Simulation summary

- GaAlO3 (Cm), Pb substituting for Ga (site 2 of 3), 1 in 9: mTASK net spin magnetisation per cell 1 μB, largest local spin magnetic moment μ_spin 0.295 μB
- ScFeAl5 (P4/mmm), Ni substituting for Fe, 1 in 4: PET-OMat-S (machine-learned potential) ΔE_sub -0.7 eV
- (11-20) ZrFeSb surface (P63mc), t_film = 10.8 Å: GAM (remark: doubtful: it includes the strain energy of another functional's geometry) surface energy 1.2 J m⁻²
- Zn6SSe5 (Pmm2), arsenic-on-selenium substitution (site 2 of 3), 1 out of 10: PET-OMat-S (machine-learned potential) ΔE_sub 1.8 eV
- Y9Al3N2 (P-3m1), neutral nitrogen interstitial, 28-atom host supercell: r²SCAN+SOC density of states within about 0.4 eV of the Fermi energy 0.524 states/eV per atom
- (1 0 0) RuZn3 surface (I4/mmm), t_film = 9.3 Å: DFT (PBEsol) work function φ 4.6 eV
- ZrNb2P (Cmcm), neutral antisite zirconium on the niobium sublattice, 24-atom host supercell: v2-sregTM density of states within about 0.4 eV of the Fermi energy 0.578 states/eV per atom
- EuCoGe3 (I4mm), (100) surface, 6.4 Å film: HSE06 hybrid DFT (remark: doubtful) density of states within about 0.2 eV of the Fermi energy 0.214 states/eV per atom, spin polarisation near the Fermi level 36.81 %
- (1 0 0) ordered CdS0.8Te0.2 surface (I-4m2), t_film = 8.5 Å: HSE12 calculated band gap 2.1 eV [measured: CdS0.8Te0.2 (alloy, wurtzite, P63mc): optical gap = 2.0 eV (film, direct allowed transition, optical transmission)]
- rutile GeO2, gold-on-germanium substitution, 1 out of 8: AM05 (remark: doubtful: it includes the strain energy of another functional's geometry) ΔE_sub 6.3 eV
- MoSiGe (P3212): rSCAN (remark: doubtful) n at 589 nm 4.845, extinction coefficient k at 589 nm 2.647
- Nb5Se4 (I4/m), yttrium-on-niobium substitution (7-fold site), 1 out of 15: r²SCAN+SOC density of states within about 0.4 eV of the Fermi energy 0.491 states/eV per atom
- FePtCu2 (P4mm): DFT (PBEsol) unit-cell parameter a 2.675 angstrom, unit-cell parameter c 6.931 angstrom, theoretical density 12.66 g/cm3, ⟨d_NN⟩ 2.527 angstrom, minimum interatomic distance 2.486 angstrom
- (1 1 0) LuTaO4 surface (C2/m), t_film = 11.3 Å: HSE06 hybrid DFT surface energy 0.7 J m⁻²
- CoSn4 (Ccce): DFT-LDA volume 21 Å^3/atom
- Ca3V2O8 (C2/m), iron-on-calcium substitution (site 1 of 2), 1 out of 12: DFT (PBEsol) net spin magnetisation per cell 4 μB, largest local spin magnetic moment μ_spin 3.441 μB